DFT results

Compound	Symmetry	Theory	Remark	ΔE_mix vs. P4/nmm ScBiTe and P4/nmm ScBiSe [meV atom⁻¹]
Sc₄Bi₄Te₃Se	I4mm, No. 107	PET-MAD-S 1.6 (machine-learned potential)	doubtful: the cell and its end members may not have kept one structure	10.63